DFT results

PET-OMAD-S+D3(BJ) (machine-learned potential) predicts that O1-nickel dioxide (No. 164) (+0.75% biaxial strain in the (0001) plane) has a V/N of 9.6 Å^3/atom.